CaFO (C2/m, #12) by LDA (remark: doubtful) → hole effective mass (harmonic mean over directions) 8.030 m_e